Calculated properties

With HSE06, we obtain for SrPtP [P-6m2] (remark: doubtful: it includes the strain energy of another functional's geometry) a formation energy of -1.2 eV per atom.

With PBEsol, we obtain for Ti2VMoN2 [Imm2] a formation energy of -1.1 eV per atom.

Calculations on TiRu2PtAl2 [Cmmm] with RPA@r2SCAN yield a formation energy of -0.9 eV per atom.

Calculations on InGaBP3 [Cm] with PBEsol yield a formation energy of -0.2 eV per atom.

With r2SCAN, we obtain for Fr2SnCl4 [I4/mmm] a formation energy of -1.8 eV per atom.

With LDA, we obtain for CdBiSbF8 [Cm] (remark: doubtful: it includes the strain energy of another functional's geometry) a formation energy of -2.5 eV per atom.

With PBEsol, we obtain for Mg2Ga [P4/nmm] a formation energy of -0.1 eV per atom. Experiment gives Mg2Ga (P-62c) a formation enthalpy of -35.1 kJ/mol (referred to solid Mg and solid Ga).

With r2SCAN+rVV10, we obtain for Ca2RuNi2 [Immm] a formation energy of 0.0 eV per atom.